Computed values

In the lab, Pt3 Si1 (phase not stated) shows a formation enthalpy of -211 kJ/mol, or -0.546 eV/atom (298 K). DFT-PBEsol predicts that Pt3 Si1 (C2/m) has an E_form of -0.55 eV/atom. MACE-MPA-0 (machine-learned potential) predicts that Au9 Hf2 Ti1 (P-3m1) has an E_form of -0.19 eV/atom. DFT-PBEsol predicts that Cd1 O6 Sn1 Te1 (P312) has an E_form of -1.31 eV/atom. As measured, GaSb (F-43m) has a formation enthalpy of -41.8 kJ/mol (298 K). DFT (r2SCAN) gives GaSb (gallium antimonide) an E_form of -0.23 eV/atom. SevenNet-0 (machine-learned potential) predicts that PdPt3S8 (P-3m1) (remark: doubtful: it includes the strain energy of another functional's geometry) has an E_form of -0.28 eV/atom. AM05 gives Co3 Pt2 Rh1 (P2/m) (remark: doubtful: it includes the strain energy of another functional's geometry) an E_form of -0.02 eV/atom. DFT (r2SCAN) predicts that Sr1 Zn5 (P6/mmm) has an E_form of -0.23 eV/atom. rSCAN gives Mg1 Sb1 Ta1 (P4/nmm) an E_form of -0.21 eV/atom. OFR2 predicts that Zr3PdZn2 (P4/mmm) (remark: doubtful: it includes the strain energy of another functional's geometry) has an E_form of -0.38 eV/atom. BEEF-vdW gives Bi1 O2 S1 Sc1 (P4mm) an E_form of -2.07 eV/atom. DFT (r2SCAN) gives Li1 Pb1 Pd1 Y1 (F-43m) an E_form of -0.74 eV/atom. SevenNet-0 (machine-learned potential) predicts that La2Pd2O5 (P42/m) has an E_form of -2.20 eV/atom. DFT (r2SCAN) gives Ga2 Ge3 In1 La3 Y3 (C2) an E_form of -0.83 eV/atom. PET-OMAD-S (machine-learned potential) gives Ba1 C4 Ca1 N4 S4 (C2) an E_form of -0.45 eV/atom. DFT-PBEsol gives In1 La5 (P4/mmm) an E_form of -0.16 eV/atom. DFT (LDA) predicts that Ni1 Rh2 Ti3 (P4/mmm) has an E_form of -0.63 eV/atom.